DFT results

LaMg4 [Immm] by r2SCAN -> interband contribution to ε2 at 3 eV 6.8, interband contribution to ε2 at 5 eV 2.5
Mg4Ga3 [P6_3/m] by r2SCAN -> average Bader volume of Mg 8.6 Å3, average Bader volume of Ga 33.8 Å3
V8MoRu2 [C2/m] by r2SCAN -> average imaginary part of the interband relative permittivity (800–2500 nm) 51
Tm3Cu4Ge4 [Immm] by r2SCAN -> n(Ge 4p) per atom summed over filled states 3.3, EF-referenced center of mass of the occupied Ge 4p partial DOS -3.13 eV
CeSeF [P4/nmm] by r2SCAN -> formation energy from the elements -3.23 eV atom⁻¹
FeIrBr6 [P-31c] by HSE06 -> calculated minimum direct band gap 1.92 eV, calculated E_gap with SO coupling 1.73 eV
Zr2Be2Cd [Cmmm] by r2SCAN -> average imaginary part of the interband relative permittivity (800–2500 nm) 30
NbAs [P6_3/mmc] by r2SCAN -> average imaginary part of the interband relative permittivity (800–2500 nm) 44
Co4Ni15Ga [P4/mmm] by r2SCAN -> n(Co 3d) per atom summed over filled states 7.7, EF-referenced center of mass of the occupied Co 3d partial DOS -2.90 eV, n(Ni 3d) per atom summed over filled states 8.8, EF-referenced center of mass of the occupied Ni 3d partial DOS -2.41 eV, n(Ga 4s) per atom summed over filled states 1.3, EF-referenced center of mass of the occupied Ga 4s partial DOS -7.73 eV
Sc6As2P3Te [C2/m] by r2SCAN -> interband contribution to ε2 at 3 eV 12, interband contribution to ε2 at 5 eV 9.0
CdGa4P4S [R3m] by r2SCAN -> average Bader charge of Cd 0.81 e, average Bader charge of Ga 0.94 e, average Bader charge of P -0.90 e, average Bader charge of S -0.95 e
TiAgZn6 [P4/mmm] by r2SCAN -> K0 105 GPa